Task: estimate the HSE06-D3(BJ) on r²SCAN+rVV10 geometries result for one CO molecule on free-standing trigonal-prismatic (1H) monolayer MoS2 with a single-ring pore of three Mo and three S columns (in its physisorption well) (remark: the molecule can also react with the sheet).
Answer: magnitude of the strongest oppositely oriented atomic moment, PAW-sphere integration 0.44 μ_B, largest per-atom magnetic moment, absolute size within its PAW sphere 0.66 μ_B and calculated Γ-point band gap (72-atom sheet supercell) 0.87 eV